The O atom (of those within 4 Å) whose 1s level changes most at an O vacancy (charge +2) in amorphous Ga-Zn oxide (Ga:Zn = 1:1) was studied in r2SCAN with a full core hole (remark: such values missed their lab check; a learned potential made the glass; most sites include a lasting rearrangement of the glass), where its site-averaged O K-edge XANES onset energy (5 sites with 3 Ga nearest neighbors, 0.25 Mb cross-section criterion, 1 eV broadening, energy scale aligned with the measured ZnO peak) equals 532.62 eV, its average O K-edge NEXAFS onset energy (5 sites each bonded to 3 Ga and 1 Zn, 0.25 Mb cross-section criterion, 1 eV broadening, aligned using the experimental ZnO peak) equals 533.23 eV, its average O K-edge NEXAFS onset energy (7 sites each bonded to 1 Ga and 2 Zn, 0.25 Mb cross-section criterion, 1 eV broadening, aligned using the experimental ZnO peak) equals 531.92 eV, its center of gravity of the O K-edge absorption from 528 to 548 eV (mean of 36 sites, 1 eV broadening, energy scale calibrated to the measured ZnO peak) equals 538.65 eV, its lowest O K-edge XAS centroid among 36 sites (528–548 eV window, 1 eV broadening, aligned to the experimental peak of ZnO) equals 538.28 eV and its spectral centre of mass of the O K-edge absorption (528 to 548 eV, 1 eV smearing, calibrated using the measured peak of ZnO, maximum among 36 sites) equals 539.01 eV.
Within r2SCAN ΔSCF on r2SCAN+rVV10 geometries, a Cl atom (in Cl2Si; bonded to Si; one of 2 alike) of reacted SiCl2 (turned into Cl3Si (with Cl from the slab, on Si)) on Si(100)-(2×1):Cl with Cl–Si–Si–Cl dimers (adsorbed at a surface density of 0.85 × 10¹⁴ per cm²) (remark: its lab check passed, but had no case like this; other products may be lower) is found to have a Cl 2p3/2 BE (vs. E<sub>vac</sub> of the adsorbate-free surface, one-point calibration to experiment) of 205.06 eV.
subsurface B_i in Ir(100) (1.7 B atoms/nm², lowest-energy site 2.15–4.3 Å below the surface) was studied in rev-vdW-DF2 (remark: the real surface reconstructs, unlike this one), where its maximum displacement of the host atoms equals 0.23 angstrom and its host deformation energy equals 1.04 eV.
Within GGA-PBEsol, the band of the symmetric C-H stretch of CH3 bonded to Al and Rh (one mode per cell) at the reacting site after the step AlMe3 → AlMe2* + Me* on clean Rh(111) surface (supercell cross-section 1.0 nm²) (remark: the product may have lower forms) is found to have an avg. bond length (stretching bonds) of 1.111 angstrom.
the reaction Ni(cyclo[CCHCHCHCH])(CH2CHCH2)* → Ni(CH2CHCH2)* + cyclo[CCHCHCHCH]* on Al-terminated Ni2Al3(10-11) was studied in rev-vdW-DF2 (remark: this method missed its lab check; an adsorbate's ring lies on the surface, and has nearly left its metal), where its E<sub>a</sub> from the adsorbed reactant equals 0.42 eV.
An N atom (in FN; bonded to F, and to O of the surface) of reacted NF3 (split into FN (on O) and 2 × F (on Zn)) on bare wurtzite ZnO(10-10) (coverage 0.75 per nm²) was studied in r2SCAN on r2SCAN+rVV10 geometries (remark: other products may be lower), where its ground-state QTAIM charge of N equals 0.89 e.
Within RPBE//rev-vdW-DF2, the reaction Al(CH<sub>3</sub>)I* → AlI* + CH<sub>3</sub>* on Al/Cu-terminated η2-CuAl(001) (axes b < c < a) (remark: this method puts whole depositions too far uphill) is found to have an energy of reaction with all species adsorbed separately of 0.00 eV.
Mo(CO)6(ads) on NH-precovered Mo(321) with a NH areal density of 10.8 × 10^14 cm⁻² (A = 1.67 nm²) was studied in rev-vdW-DF2, where its longest molybdenum-carbon bond length in the adsorbate equals 2.06 angstrom and its longest carbon-oxygen bond length in the adsorbate equals 1.16 angstrom.